First-principles data

SnVO4 (Pmc2_1, No. 26) by CHGNet 0.3.0 (machine-learned potential) (remark: without LO-TO splitting) => highest zone-center phonon 619 cm⁻¹
Ba2OPo (P4/nmm, No. 129) by PET-MAD-S 1.6 (machine-learned potential) (remark: without LO-TO splitting) => highest zone-center phonon 366 cm⁻¹